Calculated properties

We ran HISS on a S monovacancy in 2H-tungsten disulphide in P6_3/mmc (net magnetization 0 μB (q = 0), 1 μB (q = -1)) (remark: such barriers missed their lab check, and real ones can be far lower) and found that its electron capture barrier from Marcus theory (initial charge state 0) is 0.58 eV and its hole capture barrier from Marcus theory (initial charge state -1) is 1.94 eV.